DFT results

compound, symmetry, case, method, result
VSi, P2₁3, -, PBEsol, atomic volume 13.0 Å³ per atom
cubic strontium stannate, -, +3% (111) biaxial strain, r2SCAN, electron band mass 0.20 m_0